Calculated properties

DFT (r2SCAN) predicts that a nearest-neighbor Se_Si–N_i pair in c-elemental silicon (charge state +1) (remark: such values missed their lab check; one k-point can split like atoms by about 0.3 eV; the frozen core may make Si's shifts 10 to 20% too large) has an initial-state shift in Si 2p core-electron binding energy (ΔCEBE) from its perfect-crystal value, for a single atom 4.2 Å from the defect center of 0.98 eV, a Si 2p ΔBE (initial state, defective minus perfect crystal, 2-atom average at 4.4 Å from the defect center) of 0.39 eV, an initial-state shift in Si 2p core-electron binding energy (ΔCEBE) from its perfect-crystal value, for a single atom 4.5 Å from the defect center of 0.15 eV, an average initial-state Si 2p core-level shift (CLS, binding-energy scale) from pristine bulk for 2 atoms in the shell 4.9 Å from the defect center, lower in value of the shell's 2 environments of -0.07 eV, an average initial-state Si 2p core-level shift (CLS, binding-energy scale) from pristine bulk for 2 atoms in the shell 4.9 Å from the defect center, higher in value of the shell's 2 environments of 0.37 eV and an initial-state shift in Si 2p core-electron binding energy (ΔCEBE) from its perfect-crystal value, for a single atom 5.6 Å from the defect center of 0.18 eV.